Computed values

r²SCAN+rVV10 gives orthorhombic MgSiN₂ a calculated bandgap energy of 4.75 eV. Experiment gives MgSiN2 (Pna21) a band gap of 5.6 eV (X-ray emission and absorption).